Calculated properties

When P1 Se1 Si1 [P2_1/c] is calculated with DD-r2SCANH with spin-orbit coupling, the calculated band gap is 2.84 eV.

We ran r2SCAN+U, scaled to measurement on the magnesium beryllium aluminum fluoride MgBeAlF7 [P2_13] and found that its energy of Mn²⁺'s emission from r2SCAN+U is 2.51 eV.

When the Rh-Nb-In compound Rh2NbIn [I4/mmm] is calculated with revTPSS, the formation energy is -0.48 eV per atom.

We ran r2SCAN+rVV10 on the lanthanum yttrium oxide LaY2O4 [R-3m] and found that its surface energy of the lowest termination of the easiest face is 1.21 J/m² and its work function of the lowest termination of the easiest face is 3.71 eV.

When the Mn-Fe-Al compound MnFe5Al2 [P-4m2] is calculated with r2SCAN, the volume is 12.5 Å³ per atom.

We ran PBEsol on Nb5Ge3 [I4/mcm] and found that its shear modulus is 115 GPa and its Young's modulus is 289 GPa.

When the palladium selenide Pd16Se7 [I-43m] is calculated with HSE06, the magnetic moment is 0.13 μB per atom.

We ran r2SCAN on La15 O16 Re1 S8 Se4 [Pmm2] and found that its magnetic moment is 0.00 μB per atom.

When the V-Ni-Cu-Pb compound V3Ni10Cu5Pb2 [P-4m2] is calculated with r2SCAN, the magnetic moment is 0.00 μB per atom.

We ran r2SCAN on the potassium iridium oxide K24Ir8O33 [Cmm2] and found that its density is 4.34 g/cm³, its energy above competing phases is 7 meV/atom and its cohesive energy is 4.01 eV/atom.

We ran HSE06 on the aluminum chromium oxide Al7CrO12 [R-3] and found that its calculated band gap is 5.86 eV.

When the Hf-Os-Au compound Hf6Os4Au3 [I4/mmm] is calculated with r2SCAN, the formation energy is -0.64 eV per atom.